Compound & System & Method & Interatomic Si-Cl distance in the activated complex (bond made by the reaction) [Å] & H-H distance at the transition state (a bond that the reaction forms) [Å] & Cl-H separation at the saddle point (bond broken in the reaction) [Å] & Si-H separation at the saddle point (bond broken in the reaction) [Å] & Lower bound for the TS imaginary mode (magnitude) [cm⁻¹] \\
\hline
Si(100)-(2×1):H with one H on each dimer atom & etch step (*Si)2(*SiH)SiH + HCl(g) → (*Si)2(*SiH)SiCl + H2(g) (HCl replacing H), 1.18 nm² surface cell & r2SCAN+rVV10 & 2.68 & 0.86 & 1.82 & 1.76 & 606 \\